Calculated properties

amorphous SiO2 film surface with an areal OH density of 4.1/nm², methoxo(methyl)bis(methylcyclopentadienyl)hafnium adsorbed on a full inhibitor layer of butylphosphonic acid (bound by BuPO3H2 + OH* → PC4H10O3* + H2O; 3.4 per nm²), surface cell area 1.45 nm² by transition-state theory on optB88-vdW//r2SCAN+rVV10 (remark: not checked against measurements; one patch of a glass that a learned potential made; the slab has a lower form; with estimated vibrations) -> Arrhenius E_a for molecular desorption at 250 °C 1.13 eV, log10 of the rate coefficient for molecular desorption in s⁻¹ at 150 °C 5.2, log10 of the rate coefficient for molecular desorption in s⁻¹ at 250 °C 7.8, log10 of the rate coefficient for molecular desorption in s⁻¹ at 350 °C 9.6